tetragonal ordered ScIn0.75Al0.25 in P4/mmm
functional: r2SCAN
mean Bader basin volume (Sc): 13.6 Å³
mean Bader basin volume (In): 30.1 Å³
mean Bader basin volume (Al): 27.5 Å³